We ran PBEsol on the band of the rock of NH2 bonded to Si (the lower in wavenumber of 2 such; one mode per cell) at the reacting site after the step N-H* + HfCp(NMe2)3 → N-Hf(C5H5)(NMe2)2* + HNMe2 on β-Si3N4(0001) with 6.0 NH2 and 6.0 NH per nm² (1.5 nm² cell) (remark: not checked against measurements; the product may have lower forms; less sure, as it couples to atoms that were held) and found that its infrared intensity per cell for polarization perpendicular to the surface is 1.3 km/mol.

We ran rev-vdW-DF2 on the band of the antisymmetric deformation of CH3 bonded to Si (6 modes per cell) at the reacting site after the step O-H* + SiMe3(NMe2) → O-SiMe3* + HNMe2 on amorphous Al2O3 surface with 7.2 OH groups per nm² (lateral cell size 1.1 nm²) (remark: not checked against measurements; one small patch, and a learned potential made the glass; the product may have lower forms) and found that its infrared intensity per cell for polarization perpendicular to the surface is 2.1 km/mol.

We ran rev-vdW-DF2 on the band of the antisymmetric C-H stretch of CH3 bonded to N (the higher in wavenumber of 2 such; 7 modes per cell) at the reacting site after the step Hf(NMe2)4 → Hf(NMe2)3* + NMe2* on bare Ru(0001) (1.0 nm² cell) (remark: not checked against measurements; the product may have lower forms) and found that its infrared intensity per cell for polarization perpendicular to the surface is 31 km/mol.

We ran r²SCAN+rVV10 on the band of the O-H stretch of hydrogen-bonded OH bonded to Si (one mode per cell) at the reacting site before the step O-H* + O-Hf(NEtMe)3* → (O)2Hf(NEtMe)2* + HNEtMe (earlier: Hf(NEtMe)4 binds at O-H and loses NEtMe as HNEtMe) on amorphous SiO2 surface with 4.1 OH groups per nm² (lateral cell size 1.5 nm²) (remark: not checked against measurements; one small patch, and a learned potential made the glass) and found that its infrared intensity per cell for polarization perpendicular to the surface is 460 km/mol.

We ran rev-vdW-DF2 on the band of the O-H stretch of hydrogen-bonded OH bonded to two Hf (2 modes per cell) at the reacting site before the step O-H* + MoO2Cl2 → O-MoO2Cl* + HCl on (-111) facet of monoclinic HfO2 hydroxylated to 2.3 terminal and 2.3 bridging OH sites per nm² (lateral cell size 1.3 nm²) (remark: not checked against measurements) and found that its infrared intensity per cell for polarization perpendicular to the surface is 74 km/mol.

When the band of the bend of SiH bonded to Ge and two Si (2 modes per cell) at the reacting site after the step H* + H* → H2(g) (with one atom from each of two neighbouring top atoms that aren't dimerised (SiH-H and GeH-H); each site atom also has an outer H) on Si(001)-2x1 with a chemisorbed H layer (lateral cell size 2.4 nm²) is calculated with rev-vdW-DF2 (remark: not checked against measurements; the product may have lower forms), the infrared intensity per cell for polarization perpendicular to the surface is 0.1 km/mol.

When the band of the Ge-H stretch of GeH bonded to Ge and two Si (one mode per cell) at the reacting site before the step Si-H* + Hf(NMe2)4 → Si-Hf(NMe2)3* + HNMe2 on Si0.5Ge0.5(100)-(2×1) with the single dangling bond of every dimer atom passivated by H (lateral cell size 1.2 nm²) is calculated with r²SCAN+rVV10 (remark: not checked against measurements; this method's intensities are noisy on Si and Ge, and weak ones by twofold or more; one random arrangement of the alloy), the infrared intensity per cell for polarization perpendicular to the surface is 36 km/mol.

We ran PBEsol on the band of the antisymmetric Si-H stretch of SiH2 bonded to Ge and Si (one mode per cell) at the reacting site after the step Si2H6(g) → Si2H5* + H* (at neighbouring atoms of two dimers in one row (bare Ge and bare Ge)) on bare Ge(001)-2×1 (lateral cell size 2.6 nm²) (remark: not checked against measurements; the product may have lower forms; rough, from few k-points) and found that its IR intensity per cell summed over both in-plane directions is 96 km/mol.

When the band of the O-H stretch of OH bonded to Ga (4 modes per cell) on hydroxylated β-Ga2O3(010) (5.8 terminal OH/nm², 5.8 bridging OH/nm²) (lateral cell size 1.4 nm²) is calculated with rev-vdW-DF2 (remark: not checked against measurements), the infrared intensity per cell for polarization perpendicular to the surface is 57 km/mol.

We ran rev-vdW-DF2 on the band of the bend of NH bonded to three Ga (the lower in wavenumber of 2 such; 2 modes per cell) on GaN(10-10) fully covered with Ga–OH and N–H groups (one adsorbate per top-layer Ga or N) (lateral cell size 1.0 nm²) (remark: not checked against measurements) and found that its infrared intensity per cell for polarization perpendicular to the surface is 0.0 km/mol.

When the band of the bend of NH bonded to three Al (the 3rd highest in wavenumber of 4 such; one mode per cell) at the reacting site after the step N-H* + SiMe3(NMe2) → N-SiMe3* + HNMe2 on AlN(10-10) fully covered with Al–NH2 and N–H groups (one adsorbate per top-layer Al or N) (lateral cell size 0.9 nm²) is calculated with PBEsol (remark: not checked against measurements; the product may have lower forms; rough, from few k-points), the IR intensity per cell summed over both in-plane directions is 130 km/mol.

We ran r²SCAN+rVV10 on the band of the rock of CH3 bonded to Si (the 2nd highest in wavenumber of 3 such; 2 modes per cell) at the reacting site after the step O-H* + SiMe3(NMe2) → O-SiMe3* + HNMe2 on hydroxylated MgO(111), with 13.1 bridging OH per nm² (lateral cell size 0.9 nm²) (remark: not checked against measurements; the product may have lower forms) and found that its infrared intensity per cell for polarization perpendicular to the surface is 0.0 km/mol.